Computed values

Formula  Symmetry  Method  Density of states within about 0.4 eV of the Fermi level [states/eV per atom]  Spin polarisation near the Fermi level [%]  Largest spin moment on one atom [μB]
orthorhombic FeGeMn  Pmmn, no. 59  BEEF-vdW  0.590  -41.38  2.961